DFT results

rock-salt CdS, 3 GPa by PW91 (remark: doubtful: it includes the strain energy of another functional's geometry) -> relative enthalpy (H − H_wurtzite) 21.46 meV atom⁻¹